DFT results

Q: What does DFT-PBEsol give for InO6Sc3 (space group R-3)?
A: The elastic constant C33 is 197.0 GPa, the elastic constant C44 is 60.18 GPa, the Poisson's ratio (Hill average) is 0.288, the longitudinal speed of sound in a polycrystal is 7.269 km/s, the transverse speed of sound in a polycrystal is 3.963 km/s and the elastic Debye temperature is 566.4 K.

Q: What does DFT-PBEsol give for Ca2TeF2 (space group Fmmm) (remark: doubtful: it relaxed to a cell whose proportions differ from the given one's by over 8%)?
A: The static permittivity is 14.8.

Task: estimate the DFT (r2SCAN) result for AsLa6Sb2Te3 (space group C2/m).
Answer: volume 33.8 Å³ per atom

Task: estimate the MN12-SX result for BiFr2P2 (space group Fmmm).
Answer: calculated band gap 0.29 eV